Simulation summary

1. CsSbTe₂ (No. 14): r²SCAN+rVV10 band center ε_5s − E_VBM of occupied Te states -10.35 eV, tellurium 5p occupation number per atom 4.6, band center ε_5p − E_VBM of occupied Te states -1.70 eV
2. Tl₂MnSnSe₄ (No. 121): r²SCAN+rVV10 band center ε_5s − E_VBM of occupied Sn states -8.24 eV, tin 5p occupation number per atom 2.1, selenium 4p occupation number per atom 4.6, band center ε_4p − E_VBM of occupied Se states -2.39 eV
3. Cs₂PaI₅Cl (No. 107): r²SCAN+rVV10 band center ε_5p − E_VBM of occupied I states -2.75 eV, chlorine 3p occupation number per atom 5.4, band center ε_3p − E_VBM of occupied Cl states -4.11 eV
4. RbUS₃ (No. 221): r²SCAN+rVV10 band center ε_3p − E_VBM of occupied S states -2.05 eV
5. K₃AcSc₂Te₆ (No. 12): r²SCAN+rVV10 band center ε_5f − E_VBM of occupied Ac states -2.47 eV, tellurium 5s occupation number per atom 1.7, band center ε_5s − E_VBM of occupied Te states -10.08 eV, tellurium 5p occupation number per atom 4.8, band center ε_5p − E_VBM of occupied Te states -1.68 eV
6. zinc aluminum telluride (No. 227): r²SCAN+rVV10 band center ε_5p − E_VBM of occupied Te states -2.45 eV
7. LaICl₂ (No. 11): r²SCAN+rVV10 band center ε_3p − E_VBM of occupied Cl states -2.81 eV
8. Y₂Ag₂Se₃S (No. 8): r²SCAN band center ε_3p − E_VBM of occupied S states -3.15 eV
9. lanthanum(III) telluride (No. 167): r²SCAN+rVV10 band center ε_5p − E_VBM of occupied Te states -1.29 eV
10. TlMgMnCl6 (P-3): r²SCAN+U+rVV10 band center ε_3p − E_VBM of occupied Cl states -2.34 eV
11. KCuPuTe3 (Cmcm): r²SCAN+rVV10 band center ε_5f − E_VBM of occupied Pu states -1.32 eV, tellurium 5s occupation number per atom 1.7, band center ε_5s − E_VBM of occupied Te states -10.52 eV, tellurium 5p occupation number per atom 4.5, band center ε_5p − E_VBM of occupied Te states -2.07 eV
12. RbCeSe₂ (No. 166): r²SCAN+rVV10 band center ε_4p − E_VBM of occupied Se states -2.59 eV
13. SrErCuTe₃ (No. 63): r²SCAN+rVV10 band center ε_5p − E_VBM of occupied Te states -2.76 eV
14. Ba3Al3As5 (R-3c): r²SCAN+rVV10 band center ε_4p − E_VBM of occupied As states -2.05 eV
15. BaYAuS₃ (No. 63): r²SCAN band center ε_3p − E_VBM of occupied S states -2.58 eV
16. Tl₂Sc₂ZrSe₆ (No. 12): r²SCAN+rVV10 band center ε_4p − E_VBM of occupied Se states -2.68 eV
17. CaLuCuSeS2 (Cmcm): r²SCAN band center ε_4p − E_VBM of occupied Se states -3.17 eV, sulfur 3p occupation number per atom 5.0, band center ε_3p − E_VBM of occupied S states -3.14 eV
18. InSiSe (No. 166): r²SCAN+rVV10 band center ε_4p − E_VBM of occupied Se states -3.00 eV
19. MnInBr₂Cl (No. 11): r²SCAN+U+rVV10 band center ε_4p − E_VBM of occupied Br states -2.43 eV, chlorine 3p occupation number per atom 5.5, band center ε_3p − E_VBM of occupied Cl states -2.78 eV
20. PuS2Cl2 (C2/m): r²SCAN+rVV10 band center ε_3p − E_VBM of occupied Cl states -3.00 eV
21. KLiInCl₃ (No. 11): r²SCAN+rVV10 band center ε_3p − E_VBM of occupied Cl states -2.54 eV
22. RbPbInBr₆ (No. 163): r²SCAN+rVV10 band center ε_5s − E_VBM of occupied In states -5.67 eV, indium 5p occupation number per atom 1.5, bromine 4p occupation number per atom 5.4, band center ε_4p − E_VBM of occupied Br states -1.39 eV
23. Pb₄Po₃I₂ (No. 12): r²SCAN+rVV10 band center ε_5p − E_VBM of occupied I states -2.59 eV
24. Hg₂SnS₂Br₂ (No. 14): r²SCAN+rVV10 band center ε_3p − E_VBM of occupied S states -2.85 eV, bromine 4p occupation number per atom 5.5, band center ε_4p − E_VBM of occupied Br states -2.24 eV